{"formula": "Ag3 Nb1 S3 Te1", "sg": "R3m", "xc": "PET-OMAD-S (machine-learned potential)", "Debye temperature Θ_D from the average sound velocity [K]": 183.4}
{"formula": "Cr6Cu2CN", "sg": "Fm-3m", "xc": "MACE-MPA-0 (machine-learned potential)", "Debye temperature Θ_D from the average sound velocity [K]": 553.9}
{"formula": "Al2 In3 N6 Sc1", "sg": "P2/m", "xc": "PET-OMat-S (machine-learned potential)", "Debye temperature Θ_D from the average sound velocity [K]": 595.2}
{"formula": "Hg4 Se1 Te3", "sg": "Cm", "xc": "PET-OMat-S+D3(BJ) (machine-learned potential)", "Debye temperature Θ_D from the average sound velocity [K]": 124.2}
{"formula": "Li2ZnCdAs2", "sg": "P-4m2", "xc": "DFT-PBE", "Debye temperature Θ_D from the average sound velocity [K]": 324.1}
{"formula": "Ge1 O8 Sn1 Zr2", "sg": "I-42m", "xc": "DFT-PBE", "Debye temperature Θ_D from the average sound velocity [K]": 468.5}
{"formula": "O8 Sc1 Ta2 Y1", "sg": "P2", "xc": "SevenNet-0 (machine-learned potential)", "Debye temperature Θ_D from the average sound velocity [K]": 402.8}
{"formula": "Al3 Ga1 N2 P2", "sg": "Pm", "xc": "DFT-PBEsol", "remark": "doubtful", "Debye temperature Θ_D from the average sound velocity [K]": 551.3}
{"formula": "ZnCdHfGeO6", "sg": "R3", "xc": "MACE-MPA-0+D3(BJ) (machine-learned potential)", "Debye temperature Θ_D from the average sound velocity [K]": 502.1}
{"formula": "Cd4 S1 Se2 Te1", "sg": "Cm", "xc": "MACE-MPA-0+D3(BJ) (machine-learned potential)", "Debye temperature Θ_D from the average sound velocity [K]": 162.3}
{"formula": "Al1 La2 O6 Sc1", "sg": "R-3", "xc": "MACE-MPA-0+D3(BJ) (machine-learned potential)", "Debye temperature Θ_D from the average sound velocity [K]": 521.6}
{"formula": "Hf1 O8 Si1 Ti1 Zr1", "sg": "P2", "xc": "SevenNet-0 (machine-learned potential)", "Debye temperature Θ_D from the average sound velocity [K]": 431.5}
{"formula": "Ge1 Si3", "sg": "P-4m2", "xc": "GFN1-xTB (tight binding)", "Debye temperature Θ_D from the average sound velocity [K]": 452.5}
{"formula": "Ba2 O6 Sn1 Ti1", "sg": "Fm-3m", "xc": "rigid-ion Morse (force field)", "Debye temperature Θ_D from the average sound velocity [K]": 507.9}
{"formula": "Ge2 N8 Si3 Zr1", "sg": "C2/m", "xc": "MACE-MPA-0 (machine-learned potential)", "Debye temperature Θ_D from the average sound velocity [K]": 788.5}
{"formula": "N2 O1 Sc1 Ta1", "sg": "Cmmm", "xc": "DFT-PBE", "Debye temperature Θ_D from the average sound velocity [K]": 347.8}
{"formula": "RbAg2I3", "sg": "Cmcm", "xc": "PET-OMAD-S (machine-learned potential)", "Debye temperature Θ_D from the average sound velocity [K]": 108.8}
{"formula": "Ba2 O6 Sn1 Zr1", "sg": "Fm-3m", "xc": "MACE-MPA-0 (machine-learned potential)", "Debye temperature Θ_D from the average sound velocity [K]": 483.3}
{"formula": "Al3 In1 O6", "sg": "Cm", "xc": "MACE-MPA-0 (machine-learned potential)", "Debye temperature Θ_D from the average sound velocity [K]": 615.9}
{"formula": "BaSrTiSnO6", "sg": "I-4", "xc": "SevenNet-l3i5+D3(BJ) (machine-learned potential)", "Debye temperature Θ_D from the average sound velocity [K]": 520.3}
{"formula": "Al1 Ga1 N4 Sc1 Y1", "sg": "Pm", "xc": "PET-OMat-S (machine-learned potential)", "Debye temperature Θ_D from the average sound velocity [K]": 447.5}
{"formula": "C2 Nb1 Ta1", "sg": "Pm", "xc": "MACE-MPA-0 (machine-learned potential)", "Debye temperature Θ_D from the average sound velocity [K]": 411.3}
{"formula": "Al1 N2 W1", "sg": "P3m1", "xc": "DFT-PBEsol", "Debye temperature Θ_D from the average sound velocity [K]": 509.1}
{"formula": "Be6P2BiAs", "sg": "Fmm2", "xc": "SevenNet-0 (machine-learned potential)", "Debye temperature Θ_D from the average sound velocity [K]": 323.5}